DFT results

[DD-r2SCAN] beta-Si3N4 (space group P63/m), Hf on Si's site next to a vacancy of N, on the N site with 3 Si neighbours at a mean 1.74 Å, net spin 0 μB at charge -1 and 1 μB at charge -2, in a metastable form at charge -1 (remark: such values missed their lab check): vertical emission energy if radiative (electron capture at charge -1) = 1.14 eV, vertical photoionization energy (electron release from charge -2) = 2.49 eV, vertical emission energy if radiative (hole capture at charge -2) = 4.46 eV, vertical photoionization energy (hole release from charge -1) = 5.82 eV
[rev-vdW-DF2] alpha-cristobalite SiO2 (101) surface carrying 4.9 × 10¹⁴ single silanols/cm², band of the antisymmetric C-H stretch of CH3 bonded to Si (6 modes per cell) at the reacting site before the step O-SiMe3* + AlMe3 → O-AlMe2* + SiMe4 (earlier: SiMe3(NMe2) binds at O-H and loses NMe2 as HNMe2), 1.6 nm² cell: mean length of the stretching bonds = 1.103 Å
[r2SCAN on HSE06 geometries] β-gallium oxide, substitutional Li on the Ga site neighboring substitutional S on the O site, charge +1, spin 1/2, on the Ga site with 4 O at a mean 1.84 Å and the O site with 3 Ga at a mean 1.91 Å, about C1 symmetry (remark: this charge is never the stable one): net spin on all the Ga atoms = 0.02 electrons, net spin on all the Li atoms = 0.00 electrons, net spin on all the O atoms = 0.36 electrons, net spin on all the S atoms = 0.63 electrons
[B3LYP-D4/C-PCM] second transition state in the aqueous oxidation of the Ge-Ge bond of Ge(GeH3)(OH)F-GeH3 (a cluster model of germanium) by HO2⁻, 3 further explicit waters, etchant at 1 mol/L, multistep oxidation; at this point: Ge-O forms, Ge-Ge breaks and O-O breaks: Ge-Ge distance (bond to the leaving group) = 2.609 Å, magnitude of the imaginary frequency = 499 cm-1